Calculated properties

Compound, Symmetry, Case, Theory, Remark, Result, experimental value
EuCu2Si2, I4/mmm, -, PBEsol+SOC, -, calculated bandgap 0.00 eV, -
tetragonal Ni4Pd3Pt, I4/mmm, -, EAM (force field), -, bulk modulus B_0 170 GPa, -
anatase (titania), -, -, GW (G0W0@r2SCAN), -, calculated largest gap near E_F 3.760 eV; calculated gap between the highest occupied and lowest unoccupied levels 3.760 eV, "band gap 3.2 eV (anatase, bulk)"
Al6As5Se, C2/m, -, HISS, -, mean atomic volume 18.0 Å³ per atom, -
Rh2NiAl3, P4/mmm, -, DFT-HSE06, -, DOS within ~0.2 eV of E_F 0.296 states/eV per atom, -
tetragonal Al2CaRh2(1 0 0) slab, P4/mbm, 11.1-Å-thick slab, BEEF-vdW, -, E_surf 1.74 J m⁻², -
tetragonal B2CNi2Tb(1 0 0) slab, I4/mmm, 3.5-Å-thick slab, DFT-HSE06, -, DOS within ~0.2 eV of E_F 0.231 states/eV per atom; spin polarization P close to the Fermi level 19.66 %; maximum local spin moment 5.968 μB, -
orthorhombic FeNi8Pd6Pt, Cmmm, -, DFT-r2SCAN, -, mean atomic volume 12.8 Å³ per atom, -
Mg3La3PdIn2, P-62m, -, MACE-MPA-0 (machine-learned potential), -, bulk modulus B_0 51 GPa, -
trigonal Rh5Ru7, P3m1, -, DFT-PBEsol, -, DOS within ~0.4 eV of E_F 1.013 states/eV per atom, -
tetragonal Ba2O6RuTa, P4/mmm, "neutral point defect H_{i}, 30-atom simulation cell, with respect to the elemental phases", DFT-r2SCAN, -, energy of formation 0.72 eV, -
tetragonal BiS4Sr3(1 0 0) slab, I4/mmm, 6.0-Å-thick slab, DFT-PBEsol, -, E_surf 0.44 J m⁻², -
rhombohedral AlAs3In4Sb2(11-20) slab, R3m, 8.7-Å-thick slab, DFT-r2SCAN, -, ⟨d_NN⟩ 2.623 Å; height difference between the highest and lowest nuclei in the film 7.698 Å; minimum atomic pair distance r_min 2.464 Å, -
Y2Sc2CSb2, I4/mmm, -, DFT-PBEsol, -, mean atomic volume 21.8 Å³ per atom, -
hexagonal Ga3PtZr2, P63/mmc, "neutral point defect V_{Pt}, 36-atom simulation cell, with respect to the elemental phases", DFT-PBEsol, -, energy of formation 2.97 eV, -
tetragonal Al3Fe2Pt(1 1 0) slab, P4/mmm, 8.2-Å-thick slab, DFT-r2SCAN, doubtful: it includes the strain energy of another functional's geometry, E_surf 1.65 J m⁻², -
Ti3InS6, R-3, "Sc substituting for In, 1 in 4", DFT-r2SCAN, doubtful, DOS within ~0.4 eV of E_F 0.569 states/eV per atom, -
Sr2LuBiO6, C2/m, "neutral Sr interstitial, 30-atom cell", vdW-DF-cx, -, calculated largest gap near E_F 1.087 eV; calculated gap between the highest occupied and lowest unoccupied levels 0.746 eV, -
hexagonal AgBaP(11-20) slab, P63/mmc, 4.4-Å-thick slab, DFT-HSE06, -, calculated bandgap 1.16 eV, -
triclinic Mg2Sb3Sr2, P-1, "neutral point defect V_{Sr} (11-fold site), 28-atom simulation cell, with respect to the elemental phases", MS0, doubtful: it includes the strain energy of another functional's geometry, energy of formation 4.12 eV, -
monoclinic Cs2F7Pa, C2/c, "neutral point defect H_{i}, supercell of 40 atoms", DFT-PBEsol, -, calculated largest gap near E_F 2.464 eV; calculated gap between the highest occupied and lowest unoccupied levels 2.464 eV, -
L21 AlCu2Ti, -, "point defect Co_{Al}, site fraction 1/8", DFT-PBEsol, doubtful, net spin magnetisation per cell 1.238 μB, -
hexagonal CaSb(10-10) slab, P63/mmc, 16.4-Å-thick slab, HISS, doubtful: it includes the strain energy of another functional's geometry, E_surf 0.46 J m⁻², -
2H-CuAlO2, P63/mmc, "P substituting for Cu, 1 in 8", DFT-PBEsol, "doubtful: the moment doesn't fit the electron count, so bands are partly filled on this k-mesh", net spin magnetisation per cell 0.875 μB; maximum local spin moment 0.172 μB, -